DFT results

Pb2TaMoO6 [C2/m] by r2SCAN+U → mean atomic volume 13.4 A^3/atom
TaTlRb2S4 [#121] by r2SCAN+rVV10 → net magnetization 0.00 Bohr magnetons per atom
Fe4Ca4O11 [#1] by r²SCAN → ΔE_f -2.31 eV per atom
BaP2N4 [Ima2] by PBE → volumetric mass density 4.46 g/cc, energy relative to the most stable decomposition products -310 meV/atom, atomization energy per atom 5.10 eV per atom